Formula & Space group & Case & Method & Remark & Result \\
\hline
monoclinic Ca$_{2}$InVO$_{6}$ & P2$_{1}$/c & - & DFT (r2SCAN) & - & high-frequency edge of the phonon DOS 761 cm⁻¹; first moment of the normalized phonon density of states 330 cm⁻¹; Θ$_{D}$ from the first moment of the phonon DOS 634 K; width of the widest forbidden frequency range between phonon bands 102 cm⁻¹; energy of zero-point lattice vibrations 61.4 meV per atom; isochoric specific heat capacity (298 K) 0.579 J/g·K \\
BaSrTa2O7 & Immm & holes & r2SCAN + SOC & - & largest ratio of power factor to scattering time at 300 K 9.2 ×10¹⁰ W/(m K² s); largest ratio of power factor to scattering time at 600 K 16 ×10¹⁰ W/(m K² s); largest ratio of power factor to scattering time at 900 K 24 ×10¹⁰ W/(m K² s) \\
orthorhombic Li$_{2}$O$_{2}$ & Immm & conduction-band electrons & HSE06 + SOC & - & S (900 K, doping 1e+18 cm⁻³) -740 uV/K; S (900 K, doping 1e+19 cm⁻³) -541 uV/K; S (900 K, doping 1e+20 cm⁻³) -345 uV/K; S (900 K, doping 1e+21 cm⁻³) -160 uV/K \\
Ti2Ni2AlSb & I-42d & - & DFT (r2SCAN) & - & average vibrational frequency of the titanium atoms 234 cm⁻¹; average vibrational frequency of the nickel atoms 214 cm⁻¹; average vibrational frequency of the aluminum atoms 297 cm⁻¹; average vibrational frequency of the antimony atoms 157 cm⁻¹ \\
AgCuIn2Te4 & I-42m & - & HSE06 + SOC & - & σ$_{a}$/τ (undoped, 300 K) 3.7e-05 ×10¹⁸ per Ω m s; σ$_{a}$/τ (undoped, 600 K) 0.017 ×10¹⁸ per Ω m s; σ$_{a}$/τ (undoped, 900 K) 0.17 ×10¹⁸ per Ω m s; intrinsic c-axis conductivity per unit relaxation time (σ$_{c}$/τ) at T = 300 K 3.8e-05 ×10¹⁸ per Ω m s; intrinsic c-axis conductivity per unit relaxation time (σ$_{c}$/τ) at T = 600 K 0.017 ×10¹⁸ per Ω m s; intrinsic c-axis conductivity per unit relaxation time (σ$_{c}$/τ) at T = 900 K 0.17 ×10¹⁸ per Ω m s \\
orthorhombic Mn$_{3}$V$_{2}$O$_{8}$ & Cmce & at 300 K & r2SCAN+U & - & κ$_{ph}$ ∥ a 4.0 W/m·K; κ$_{L}$ along b 3.7 W/m·K; c-axis lattice thermal conductivity 4.5 W/m·K \\
orthorhombic TiP$_{2}$ & Pnma & - & r2SCAN + SOC & The undoped crystal's own electrons and holes change the coefficient by 10 μV/K or more up to 10²¹ per cm³ at 300 K, up to 10²¹ at 600 K and up to 10²¹ at 900 K, and the second set's often at heavier doping and lower temperature too. Those values, of which some even have their sign reversed, hang on the overlap, and on giving electrons and holes the same relaxation time. r2SCAN can close a real gap. HSE06 gives these bands no gap & intrinsic c-axis conductivity per unit relaxation time (σ$_{c}$/τ) at T = 300 K 57 ×10¹⁸ per Ω m s; intrinsic c-axis conductivity per unit relaxation time (σ$_{c}$/τ) at T = 600 K 57 ×10¹⁸ per Ω m s; intrinsic c-axis conductivity per unit relaxation time (σ$_{c}$/τ) at T = 900 K 59 ×10¹⁸ per Ω m s \\
TbCu4In & F-43m & p-type carriers & hybrid DFT (HSE06) & - & S (300 K, doping 1e+18 cm⁻³) 11 uV/K; S (300 K, doping 1e+19 cm⁻³) 19 uV/K; S (300 K, doping 1e+20 cm⁻³) 73 uV/K; S (300 K, doping 1e+21 cm⁻³) 80 uV/K \\